DFT results

[PBEsol] PbHg2MgTeS3 (P1) (remark: doubtful: the cell and its end members may not have kept one structure): ΔE_mix vs. I-4 PbHg2MgTe4 and I-4 PbHg2MgS4 = -15.47 meV/atom
[LDA] PbHg2MgTe2S2 (C2, monoclinic) (remark: doubtful: it includes the strain energy of another functional's geometry): ΔE_mix vs. I-4 PbHg2MgTe4 and I-4 PbHg2MgS4 = -3.636 meV/atom